Calculated properties

orthorhombic Ge1 In2 Pd5 in Pbam, no. 55
functional: DFT-r2SCAN
400–700 nm absorption cross section per volume of a sphere in water in the small-particle limit: 23 μm²/μm³
700–1350 nm absorption cross section per volume of a sphere in water in the small-particle limit: 5.8 μm²/μm³

monoclinic Ag1 Ca1 Sn2 Te4 in P2/m, no. 10
functional: r2SCAN+rVV10
400–700 nm absorption cross section per volume of a sphere in water in the small-particle limit: 7.1 μm²/μm³
700–1350 nm absorption cross section per volume of a sphere in water in the small-particle limit: 4.2 μm²/μm³

monoclinic Ag1 Ca4 Ru1 in C2/c, no. 15
functional: DFT-r2SCAN
400–700 nm absorption cross section per volume of a sphere in water in the small-particle limit: 34 μm²/μm³
700–1350 nm absorption cross section per volume of a sphere in water in the small-particle limit: 6.0 μm²/μm³

monoclinic Nb1 S4 Ti1 in C2/m, no. 12
functional: r2SCAN+rVV10
400–700 nm absorption cross section per volume of a sphere in water in the small-particle limit: 18 μm²/μm³
700–1350 nm absorption cross section per volume of a sphere in water in the small-particle limit: 7.0 μm²/μm³

Ca2CuAu3Zn4 in P-4m2
functional: DFT-r2SCAN
400–700 nm absorption cross section per volume of a sphere in water in the small-particle limit: 23 μm²/μm³
700–1350 nm absorption cross section per volume of a sphere in water in the small-particle limit: 3.0 μm²/μm³

orthorhombic Bi2 Co2 Hf7 in Imm2, no. 44
functional: DFT-r2SCAN
400–700 nm absorption cross section per volume of a sphere in water in the small-particle limit: 13 μm²/μm³
700–1350 nm absorption cross section per volume of a sphere in water in the small-particle limit: 5.4 μm²/μm³

tetragonal Ca2 Cu1 N1 Ni1 in P4/mmm, no. 123
functional: DFT-r2SCAN
400–700 nm absorption cross section per volume of a sphere in water in the small-particle limit: 26 μm²/μm³
700–1350 nm absorption cross section per volume of a sphere in water in the small-particle limit: 5.6 μm²/μm³

RuIrGaGe in F-43m
functional: DFT-r2SCAN
400–700 nm absorption cross section per volume of a sphere in water in the small-particle limit: 13 μm²/μm³
700–1350 nm absorption cross section per volume of a sphere in water in the small-particle limit: 6.5 μm²/μm³

orthorhombic Ba1 Cu1 Ga2 Si1 in Imm2, no. 44
functional: DFT-r2SCAN
400–700 nm absorption cross section per volume of a sphere in water in the small-particle limit: 13 μm²/μm³
700–1350 nm absorption cross section per volume of a sphere in water in the small-particle limit: 6.7 μm²/μm³

tetragonal Mg2 Pd2 Sr1 in I4/mmm, no. 139
functional: DFT-r2SCAN
400–700 nm absorption cross section per volume of a sphere in water in the small-particle limit: 39 μm²/μm³
700–1350 nm absorption cross section per volume of a sphere in water in the small-particle limit: 4.1 μm²/μm³

MgAuZn2 in Cmcm
functional: DFT-r2SCAN
400–700 nm absorption cross section per volume of a sphere in water in the small-particle limit: 13 μm²/μm³
700–1350 nm absorption cross section per volume of a sphere in water in the small-particle limit: 2.3 μm²/μm³

orthorhombic Ag1 Ga2 Sr2 in Amm2, no. 38
functional: DFT-r2SCAN
400–700 nm absorption cross section per volume of a sphere in water in the small-particle limit: 27 μm²/μm³
700–1350 nm absorption cross section per volume of a sphere in water in the small-particle limit: 7.1 μm²/μm³

monoclinic B1 Cr2 in C2/m, no. 12
functional: DFT-r2SCAN
400–700 nm absorption cross section per volume of a sphere in water in the small-particle limit: 9.2 μm²/μm³
700–1350 nm absorption cross section per volume of a sphere in water in the small-particle limit: 4.0 μm²/μm³

YbCu4Al8 in I4/mmm
functional: DFT-r2SCAN
400–700 nm absorption cross section per volume of a sphere in water in the small-particle limit: 8.3 μm²/μm³
700–1350 nm absorption cross section per volume of a sphere in water in the small-particle limit: 3.3 μm²/μm³

tetragonal Ca3 N2 Sn2 in I4/mmm, no. 139
functional: DFT-r2SCAN
400–700 nm absorption cross section per volume of a sphere in water in the small-particle limit: 24 μm²/μm³
700–1350 nm absorption cross section per volume of a sphere in water in the small-particle limit: 8.4 μm²/μm³

SrNiSb in C2/m
functional: r2SCAN+rVV10
400–700 nm absorption cross section per volume of a sphere in water in the small-particle limit: 22 μm²/μm³
700–1350 nm absorption cross section per volume of a sphere in water in the small-particle limit: 8.5 μm²/μm³

Ag3SiTe4 in I-42m
functional: r2SCAN+rVV10
400–700 nm absorption cross section per volume of a sphere in water in the small-particle limit: 7.1 μm²/μm³
700–1350 nm absorption cross section per volume of a sphere in water in the small-particle limit: 12 μm²/μm³

tetragonal Cu5 Ge1 Zn2 in I4/mmm, no. 139
functional: DFT-r2SCAN
400–700 nm absorption cross section per volume of a sphere in water in the small-particle limit: 22 μm²/μm³
700–1350 nm absorption cross section per volume of a sphere in water in the small-particle limit: 2.5 μm²/μm³

orthorhombic Re1 Si1 Ta1 in Ima2, no. 46
functional: DFT-r2SCAN
400–700 nm absorption cross section per volume of a sphere in water in the small-particle limit: 8.0 μm²/μm³
700–1350 nm absorption cross section per volume of a sphere in water in the small-particle limit: 3.2 μm²/μm³

tetragonal Ca1 Cu8 Sb4 in I4/m, no. 87
functional: DFT-r2SCAN
400–700 nm absorption cross section per volume of a sphere in water in the small-particle limit: 13 μm²/μm³
700–1350 nm absorption cross section per volume of a sphere in water in the small-particle limit: 7.4 μm²/μm³

rhombohedral Al15 Hf1 Tb4 in R-3m, no. 166
functional: DFT-r2SCAN
400–700 nm absorption cross section per volume of a sphere in water in the small-particle limit: 11 μm²/μm³
700–1350 nm absorption cross section per volume of a sphere in water in the small-particle limit: 4.4 μm²/μm³

tetragonal Au2 Mg4 Sr1 in P4_2/mnm, no. 136
functional: DFT-r2SCAN
400–700 nm absorption cross section per volume of a sphere in water in the small-particle limit: 18 μm²/μm³
700–1350 nm absorption cross section per volume of a sphere in water in the small-particle limit: 3.4 μm²/μm³

orthorhombic Cu1 Mg6 Pd5 in Immm, no. 71
functional: DFT-r2SCAN
400–700 nm absorption cross section per volume of a sphere in water in the small-particle limit: 31 μm²/μm³
700–1350 nm absorption cross section per volume of a sphere in water in the small-particle limit: 1.7 μm²/μm³

rhombohedral Ba1 Ca2 Ga2 Mg2 in R-3m, no. 166
functional: DFT-r2SCAN
400–700 nm absorption cross section per volume of a sphere in water in the small-particle limit: 18 μm²/μm³
700–1350 nm absorption cross section per volume of a sphere in water in the small-particle limit: 5.4 μm²/μm³

monoclinic In2 Li1 Pa1 Te4 in P2/m, no. 10
functional: r2SCAN+rVV10
400–700 nm absorption cross section per volume of a sphere in water in the small-particle limit: 8.5 μm²/μm³
700–1350 nm absorption cross section per volume of a sphere in water in the small-particle limit: 2.0 μm²/μm³

tetragonal Al1 Au2 Pt1 in P4mm, no. 99
functional: DFT-r2SCAN
400–700 nm absorption cross section per volume of a sphere in water in the small-particle limit: 24 μm²/μm³
700–1350 nm absorption cross section per volume of a sphere in water in the small-particle limit: 2.9 μm²/μm³

cubic Al1 Fe1 Ni1 Zr1 in F-43m, no. 216
functional: DFT-r2SCAN
400–700 nm absorption cross section per volume of a sphere in water in the small-particle limit: 13 μm²/μm³
700–1350 nm absorption cross section per volume of a sphere in water in the small-particle limit: 6.5 μm²/μm³

orthorhombic In4 Pd5 Sr2 in Fmmm, no. 69
functional: DFT-r2SCAN
400–700 nm absorption cross section per volume of a sphere in water in the small-particle limit: 26 μm²/μm³
700–1350 nm absorption cross section per volume of a sphere in water in the small-particle limit: 5.6 μm²/μm³

tetragonal Au13 Zn3 in P4mm, no. 99
functional: DFT-r2SCAN
400–700 nm absorption cross section per volume of a sphere in water in the small-particle limit: 27 μm²/μm³
700–1350 nm absorption cross section per volume of a sphere in water in the small-particle limit: 1.3 μm²/μm³

tetragonal Ir4 Y3 Zr1 in P4/mmm, no. 123
functional: DFT-r2SCAN
400–700 nm absorption cross section per volume of a sphere in water in the small-particle limit: 20 μm²/μm³
700–1350 nm absorption cross section per volume of a sphere in water in the small-particle limit: 5.2 μm²/μm³

hexagonal As2 Sc3 Te1 in P6_3/mmc, no. 194
functional: DFT-r2SCAN
400–700 nm absorption cross section per volume of a sphere in water in the small-particle limit: 11 μm²/μm³
700–1350 nm absorption cross section per volume of a sphere in water in the small-particle limit: 7.8 μm²/μm³

tetragonal Ca1 Si3 Zn4 in P4/mmm, no. 123
functional: DFT-r2SCAN
400–700 nm absorption cross section per volume of a sphere in water in the small-particle limit: 8.3 μm²/μm³
700–1350 nm absorption cross section per volume of a sphere in water in the small-particle limit: 3.8 μm²/μm³